Task: estimate the harmonic transition-state theory on optB88-vdW//rev-vdW-DF2 result for the reaction Rh(cod)(Cp)* → Rh(cyclo[CCHCHCHCH])(cod)* + H* on Rh(111) precovered with 7.6 CO per nm² (1.57 nm² cell, cod: 1,5-cyclooctadiene) (remark: the same calculation in rev-vdW-DF2 missed its lab check on clean surfaces' barriers; may be too fast, as any rise to the separated fragments isn't counted).
Answer: lg(k$_{fwd}$/s⁻¹) at 200 °C 5.0, lg(k$_{fwd}$/s⁻¹) at 300 °C 6.6 and lg(k$_{fwd}$/s⁻¹) at 400 °C 7.6

Task: estimate the harmonic transition-state theory on r2SCAN+rVV10//rev-vdW-DF2 result for the reaction MoCp(CO)2(NO)* → Mo(cyclo[CCHCHCHCH])(CO)2(NO)* + H* on Mo(110) precovered with 6.8 O per nm² (1.75 nm² of surface per periodic cell) (remark: the same calculation in rev-vdW-DF2 missed its lab check on clean surfaces' barriers; an adsorbed state may be short-lived; the barrier may be too high, as the path starts above the reactants' lowest state; may be too fast, as any rise to the separated fragments isn't counted).
Answer: lg(k$_{fwd}$/s⁻¹) at 200 °C -5.5, lg(k$_{fwd}$/s⁻¹) at 300 °C -2.1 and lg(k$_{fwd}$/s⁻¹) at 400 °C 0.2

Q: What does harmonic transition-state theory on rev-vdW-DF2 give for CH$_{3}$OH(ads) → CH$_{3}$O(ads) + H(ads) on Ru(0001) at a CH$_{2}$CHCHCH$_{2}$ precoverage of 2.0 nm⁻² (1.02 nm² of surface per periodic cell) (remark: this method missed its lab check on clean surfaces' barriers)?
A: The lg(k$_{fwd}$/s⁻¹) at 200 °C is 9.2, the lg(k$_{fwd}$/s⁻¹) at 300 °C is 9.8, the lg(k$_{fwd}$/s⁻¹) at 400 °C is 10.3 and the base-10 logarithm of the per-site reverse rate constant in s⁻¹ at 300 °C and unit coverages is 3.9.

Q: What does harmonic transition-state theory on optB88-vdW//rev-vdW-DF2 give for the reaction Ir(EtCp)(chd)* + O* → Ir(cyclo[CH2CHCHCHCHCH])(EtCp)* + OH* on Ir(211) precovered with 7.7 O per nm² (1.82 nm² cell, chd: 1,3-cyclohexadiene) (remark: the same calculation in rev-vdW-DF2 missed its lab check on clean surfaces' barriers; an adsorbate's ring lies on the surface, and has nearly left its metal; may be too fast, as any rise to the separated fragments isn't counted)?
A: The log₁₀(k$_{1}$/s⁻¹), forward step, per site with θ = 1 for each adsorbed reactant, T = 200 °C is 2.0, the log₁₀(k$_{1}$/s⁻¹), forward step, per site with θ = 1 for each adsorbed reactant, T = 300 °C is 4.0 and the log₁₀(k$_{1}$/s⁻¹), forward step, per site with θ = 1 for each adsorbed reactant, T = 400 °C is 5.3.